With HSE06+D3, we obtain for ClF (P2_1/c, no. 14) (P = 6 GPa) (remark: without LO-TO splitting) a maximum zone-center phonon frequency (no LO-TO splitting) of 774 cm^-1.